Simulation summary

r²SCAN+rVV10 gives amorphous Sb17Ga7Se76 a CN_avg of 2.445.
r²SCAN+rVV10 gives amorphous Si78C22 at 2.515 g/cm³ (remark: a learned potential made the glass; the Young's modulus and mean bond length missed their lab checks) a CN_avg of 3.948.
r²SCAN+rVV10 predicts that In7Sb27Se66 glass has a CN_avg of 2.625.
a learned potential predicts that Ge12Sb14Se59.2S14.8 glass has a ⟨CN⟩ of 2.399.